r2SCAN+U+rVV10 gives Fe3Si4O12 (P-1) a highest magnetic moment on any atom of 3.91 μB, a magnetisation μ0M of 0.00 T and an energy advantage of parallel spin alignment over the best alternative arrangement of -40.7 meV per magnetic atom.
r2SCAN+U predicts that GeO3Ti2 (P4/mmm) (remark: the magnetic order is undecided) has a highest magnetic moment on any atom of 0.12 μB, a magnetisation μ0M of 0.00 T, an abs(P(EF)) of 0.00 % and an energy advantage of parallel spin alignment over the best alternative arrangement of -2 meV per magnetic atom.